At the HSE06 level, Au on Si's site in zinc-blende SiGe (space group F-43m) (an ordered alloy, in its lowest form at each charge) (remark: the spin is unsure; it may have changed its form; not checked against measurements) shows a strain-induced shift in formation energy for the lowest-energy defect orientation, uniaxial stress along [110], -1% strain, q = 0 of -81 meV.